DFT results

LDA run on Cs₃PtO₄ (cesium platinum oxide) [I4/mmm, no. 139] finished: average DOS within approximately ±0.4 eV of the Fermi level = 0.943 states/eV per atom
HSE06 run on Pb4SSe2Te [P4/mmm] finished: a = 4.404 Å, c lattice constant = 12.42 Å, calculated density = 7.902 g/cm³, avg. NN distance r_NN = 3.030 Å, minimum interatomic distance = 2.947 Å
r2SCAN+rVV10 run on rhombohedral graphite (C) [R-3m] finished: a = 2.455 Å, c lattice constant = 9.973 Å [expt.: a = 2.46 Å (3R graphite)]
r²SCAN run on Al₃In₂GaN₂As₄ [Cm, no. 8] finished: calculated density = 4.921 g/cm³, avg. NN distance r_NN = 2.211 Å, a = 20.00 Å, b = 3.780 Å, c lattice constant = 6.691 Å, angle β between the conventional lattice vectors a and c = 109.2 °
SevenNet-l3i5 (machine-learned potential) run on Mg-Y-Sn compound MgY₂Sn₉ [P4/mmm, no. 123], Lu incorporated on the Y sublattice, 1/4 substitution finished: energy of substitution = 0.4 eV
r²SCAN run on V₃WAl₂C₂ (vanadium tungsten aluminum carbide) [P3m1, no. 156], (112̄0) surface, thickness t = 5.8 Å finished: surface energy = 2.9 J m⁻²
PET-OMat-S+D3(BJ) (machine-learned potential) run on Hg₂Zn₃CdS₂Se₄ [P1, no. 1] finished: bulk modulus B_0 = 58 GPa
optB86b-vdW run on ilmenite-type LiNbO₃, Co incorporated on the Li sublattice, 25% Co substitution finished: total magnetic moment per cell = 2 μB, highest spin moment of any atom = 1.955 μB
r²SCAN run on Sb₃Te₂ [R3̄m, no. 166], Se incorporated on the Te sublattice, 1/26 substitution finished: average DOS within approximately ±0.4 eV of the Fermi level = 0.488 states/eV per atom
r²SCAN run on Cu-Al compound CuAl₈ [I4/mmm, no. 139] finished: volume per atom = 15 A^3/atom
r²SCAN run on Sc₄SbS₃ [P6₃/mmc, no. 194], Pb incorporated on the Sb sublattice, 1/6 substitution finished: a = 3.753 Å, c lattice constant = 25.40 Å, mean dopant-site bond length (CN = 6) = 2.963 Å, change in cell volume per atom = -0.025 %
PBEsol run on W-Fe-Ni compound WFe₂Ni [P4/mmm, no. 123] finished: average DOS within approximately ±0.4 eV of the Fermi level = 0.858 states/eV per atom, spin polarization around the Fermi energy = -23.10 %, highest spin moment of any atom = 0.986 μB
v2-sregTM run on Sc₃AsS₂ [P3̄m1, no. 164], (101̄0) surface, thickness t = 6.4 Å finished: average DOS within approximately ±0.2 eV of the Fermi level = 0.526 states/eV per atom
AM05 run on ZnSe [P42/mnm] finished: median photon energy of the optical transitions = 5.082 eV
PET-OMat-S (machine-learned potential) run on Nb₄Mo₂SiGe₃ [Amm2, no. 38] finished: bulk modulus B_0 = 184 GPa
r²SCAN run on Si-III, substitutional Ge dopant, 1/64 substitution finished: a = 6.651 Å, mean dopant-site bond length (CN = 4) = 2.418 Å, change in cell volume per atom = 0.196 %
r²SCAN run on Tl2RuCl2Br4 [C2/m], (001) surface, 11.6 Å film finished: ionization energy = 5.9 eV
r²SCAN run on La-Au-Cu compound La₂AuCu₂ [P4/mbm, no. 127], neutral vacancy on the Cu sublattice, relative to the pure elements, supercell of 30 atoms finished: E_form = 0.1 eV
PBEsol+DMFT run on Zr-V-Fe compound Zr₂VFe₃ [R3̄m, no. 166], Ta incorporated on the Zr sublattice, 1/8 substitution finished: long-time d-shell moment in the paramagnet (maximum over sites) = 0.782 μB, largest instantaneous d-shell magnetic moment = 1.983 μB
rev-vdW-DF2 run on Rh-Sn compound RhSn₂ [I4/mcm, no. 140], (101) surface, thickness t = 10.6 Å (remark: doubtful: it includes the strain energy of another functional's geometry) finished: surface energy = 1.0 J m⁻²
r²SCAN run on Au-Ag-In compound Au₃Ag₂In [P6̄m2, no. 187] finished: formation energy = 0.0 eV per atom
HSE06 run on Ge2SnTe4 [C2/m], (110) surface, 3.9 Å film finished: calculated band gap E_g = 0.0 eV
optB88-vdW run on Hf₂N (hafnium nitride) [Pnnm, no. 58], (001) surface, thickness t = 6.4 Å finished: average DOS within approximately ±0.2 eV of the Fermi level = 0.858 states/eV per atom
HSE06 run on Ca₂GeP₂ [Cmc2₁, no. 36] (remark: doubtful: it includes the strain energy of another functional's geometry) finished: formation energy = -0.9 eV per atom